Computed values

[HSE06] a regular Hf atom (as a self-trapping site) near the interface of amorphous HfO2 on amorphous In3GaZn2O8, 4.0 Å into the amorphous HfO2 from interface 2, at a site bonded to 5 O, Fermi level at the VBM of amorphous In3GaZn2O8 (remark: one site in one model; not checked against measurements): formation energy from the neutral site as built (charge 0) = 0.00 eV
[r2SCAN] regular Hf atom (as a self-trapping site) near the interface of HfO2/SiO2 on Si(110), 1.8 Å into the amorphous HfO2 from interface 3, the second interface of SiO2 with HfO2, at a site bonded to 5 O, Fermi level at the VBM of Si (remark: one site in one model; not checked against measurements): formation energy from the neutral site as built (charge 0) = 0.00 eV
[r2SCAN] regular near-interface Ge-Ge bond in a nitrided-GeO₂/Ge(001) stack, 0.1 Å into the amorphous GeO2 from interface 2, at a site bonded to 3 Ge + 1 O, Fermi level at the VBM of Ge (remark: one site in one model; not converged with the cell's size; not checked against measurements): formation energy from the neutral site as built (charge -1) = 1.60 eV